DFT results

- amorphous SiO2 with 4.1 OH per nm², band of the antisymmetric Hf-Cl stretch of Cl bonded to Hf (one mode per cell) at the reacting site before the step O-H* + O-HfCl3* → (O)2HfCl2* + HCl (earlier: HfCl4 binds at O-H and loses Cl as HCl), 1.5 nm² cell: r2SCAN+rVV10 (remark: not checked against measurements; one small patch, and a learned potential made the glass; less sure, as it couples to atoms that were held) infrared intensity (per cell, field normal to the surface) 2.4 km/mol
- OH/H-terminated Si(100)-(2×1) (one of each per dimer, all OH on the same side of the dimer row), band of the bend of OH bonded to Si (mixed with the rock of CH3 bonded to N; one mode per cell) at the reacting site after the step O-H* + Hf(NEtMe)4 → O-Hf(NEtMe)3* + HNEtMe, 1.2 nm² surface cell: r2SCAN+rVV10 (remark: not checked against measurements; this method's intensities are noisy on Si and Ge, and weak ones by twofold or more; the product may have lower forms) infrared intensity (per cell, field normal to the surface) 15 km/mol